## amorphous InGaZnO4 quenched at 3 K/ps, O atom (bonded to 1 In, 1 Ga and 1 Zn; to 1 Ga and 2 Zn without the defect; 3.86 Å from the defect) at interstitial H (charge +1; as a hydroxyl; nearest metals Ga at 2.4 Å, In at 2.6 Å, Zn at 2.7 Å, Zn at 2.7 Å and Ga at 2.9 Å)
r²SCAN results
remark: such values missed their lab check; a learned potential made the glass
¹⁷O C_Q: 5.40 MHz
ηQ: 0.28